Task: estimate the HSEsol result for VSnPtSe$_{6}$ (space group Cm).
Answer: computed energy gap 0.00 eV

Q: What does HISS give for Sc2Al4As5Se (space group C2)?
A: The computed energy gap is 0.00 eV.

Task: estimate the DFT (r2SCAN) result for the (100) surface of Sc3Se2S (space group Immm) (7.5 Å film).
Answer: computed energy gap 0.00 eV

Q: What does HISS give for the (010) surface plane of CdGaNO (space group Pca2$_{1}$) (13.8 Å film)?
A: The computed energy gap is 2.46 eV.

Task: estimate the HISS result for the (11$\bar{2}$0) surface plane of ScCuOS (space group R$\bar{3}$m) (5.4 Å film).
Answer: computed energy gap 2.36 eV

Task: estimate the PBEsol+DMFT result for the (11$\bar{2}$0) surface plane of BaVAsO$_{6}$ (space group P312) (10.0 Å film).
Answer: computed energy gap 2.92 eV

Q: What does DFT (r2SCAN) give for Ga$_{5}$N$_{3}$S$_{3}$ (space group Pmm2)?
A: The computed energy gap is 0.00 eV.

Q: What does HSE06+D3(BJ) give for TeS$_{2}$ (tellurium disulfide) (space group C2)?
A: The computed energy gap is 1.69 eV.

Q: What does DFT (PBEsol) give for a sheet of Mo$_{2}$Te$_{2}$SeS?
A: The computed energy gap is 1.28 eV.

Task: estimate the HSE12s result for a (100) film of Y$_{2}$Zn$_{2}$Al (about 10 Å thick (on the ordered crystal's own axes)).
Answer: computed energy gap 0.00 eV

Task: estimate the hybrid DFT (HSE06) result for the (100) surface plane of MnPt$_{2}$Cu$_{6}$ (space group C2/m) (10.5 Å film) (remark: not the ground state).
Answer: computed energy gap 0.00 eV

Task: estimate the sX-LDA result for a sheet of H$_{2}$HgNCl (space group Pmma) (2 layers).
Answer: computed energy gap 2.01 eV

Q: What does hybrid DFT (HSE06) give for Ca$_{3}$MgS$_{3}$O (space group Amm2)?
A: The computed energy gap is 3.95 eV.

Q: What does PBEsol+DMFT give for a (001) film of NiCu (about 12 Å thick, with Ag for the outermost Cu)?
A: The computed energy gap is 0.00 eV.

Task: estimate the PBEsol+DMFT result for VWRu (space group P4/nmm).
Answer: computed energy gap 0.00 eV

Q: What does hybrid DFT (HSE06) give for Sr2CaMg3 (space group P4/mmm)?
A: The computed energy gap is 0.00 eV.